DFT results

MoBaSe3 (Pm-3m, cubic) was studied in GGA-PBEsol (remark: doubtful), where its Hill-averaged shear modulus G_H equals 27.43 GPa, its modulus of elasticity (Hill average) equals 74.18 GPa, its C11 equals 116.6 GPa, its C12 equals 67.26 GPa, its Poisson's ratio ν_H in the Hill approximation equals 0.352 and its longitudinal wave velocity of the polycrystalline aggregate equals 4.386 km/s.

Within SevenNet-l3i5 (machine-learned potential), Sn3MnSr (Pm-3m, cubic) (at the lattice parameters of SrMnGa3) is found to have a Hill-averaged shear modulus G_H of 27.27 GPa, a modulus of elasticity (Hill average) of 75.27 GPa, a C11 of 240.4 GPa, a C12 of 36.44 GPa, a C44 of 6.25 GPa and a Poisson's ratio ν_H in the Hill approximation of 0.380.

Within MACE-MPA-0 (machine-learned potential), Ba2NaO6Br (Fm-3m, cubic) is found to have a Hill-averaged shear modulus G_H of 39.58 GPa, a modulus of elasticity (Hill average) of 100.0 GPa, a C11 of 119.5 GPa, a C12 of 46.03 GPa, a C44 of 41.61 GPa and a Poisson's ratio ν_H in the Hill approximation of 0.264.

In5P2As3 (I-4m2, tetragonal) was studied in GFN1-xTB (tight binding), where its Hill-averaged shear modulus G_H equals 17.90 GPa, its modulus of elasticity (Hill average) equals 48.72 GPa, its C11 equals 86.98 GPa, its C12 equals 37.88 GPa, its C13 equals 50.32 GPa and its C33 equals 75.45 GPa.

Within PET-OMAD-S (machine-learned potential), Tl4Sc4Te7Se (R3m, rhombohedral) is found to have a Hill-averaged shear modulus G_H of 18.00 GPa, a modulus of elasticity (Hill average) of 46.46 GPa, a C11 of 56.56 GPa, a C12 of 22.14 GPa, a C13 of 27.38 GPa and a C33 of 67.69 GPa.

Within GGA-PBEsol, Cs2H2Te (C2/c) is found to have a Hill-averaged shear modulus G_H of 3.64 GPa, a modulus of elasticity (Hill average) of 9.88 GPa, a Poisson's ratio ν_H in the Hill approximation of 0.356, a longitudinal wave velocity of the polycrystalline aggregate of 2.041 km/s and a S-wave velocity of the polycrystalline material of 0.965 km/s.

NaCsI2O6 (Pm, monoclinic) was studied in MACE-MPA-0+D3(BJ) (machine-learned potential), where its Hill-averaged shear modulus G_H equals 12.37 GPa, its modulus of elasticity (Hill average) equals 29.93 GPa, its Poisson's ratio ν_H in the Hill approximation equals 0.209, its longitudinal wave velocity of the polycrystalline aggregate equals 2.791 km/s, its S-wave velocity of the polycrystalline material equals 1.692 km/s and its Debye characteristic temperature from elastic data equals 207.1 K.

Within r2SCAN meta-GGA, AlGaAsSb (P3m1, trigonal) is found to have a Hill-averaged shear modulus G_H of 35.70 GPa, a modulus of elasticity (Hill average) of 89.53 GPa, a C11 of 109.1 GPa, a C12 of 39.50 GPa, a C13 of 27.32 GPa and a C33 of 140.5 GPa.

BiBa2AsO6 (Fm-3m, cubic) was studied in MACE-MPA-0 (machine-learned potential), where its Hill-averaged shear modulus G_H equals 58.37 GPa, its modulus of elasticity (Hill average) equals 151.9 GPa, its Poisson's ratio ν_H in the Hill approximation equals 0.301, its longitudinal wave velocity of the polycrystalline aggregate equals 5.336 km/s, its S-wave velocity of the polycrystalline material equals 2.845 km/s and its Debye characteristic temperature from elastic data equals 383.1 K.

Within SevenNet-0 (machine-learned potential), Ti3WCu3 (R3m) (remark: doubtful: it relaxed to a cell whose proportions differ from the given one's by over 8%) is found to have a Hill-averaged shear modulus G_H of 24.70 GPa, a modulus of elasticity (Hill average) of 69.92 GPa, a C11 of 175.8 GPa, a C12 of 111.4 GPa, a C13 of 114.9 GPa and a C33 of 214.3 GPa.

Within r2SCAN meta-GGA, CdO (Fm-3m) is found to have a Hill-averaged shear modulus G_H of 52.12 GPa, a modulus of elasticity (Hill average) of 140.1 GPa, a C11 of 220.2 GPa, a C12 of 114.2 GPa, a C44 of 51.55 GPa and a Poisson's ratio ν_H in the Hill approximation of 0.344.

Zn2AgKF6 (P4/mmm, tetragonal) was studied in PET-MAD-S 1.6 (machine-learned potential), where its Hill-averaged shear modulus G_H equals 33.14 GPa, its modulus of elasticity (Hill average) equals 88.48 GPa, its C11 equals 145.6 GPa, its C12 equals 63.53 GPa, its C13 equals 57.96 GPa and its C33 equals 152.8 GPa.